Simulation summary

NbTaAl2O8 [#8], Zn dopant on an Al site (site 1 of 2), sublattice concentration 1/6; DFT-PBEsol; net spin moment of the cell: 1 μB; largest spin moment on one atom: 0.250 μB
titanium(II) selenide(001) surface [#62], 9.3 Å thick; SevenNet-0 (machine-learned potential); surface energy: 0.65 J/m²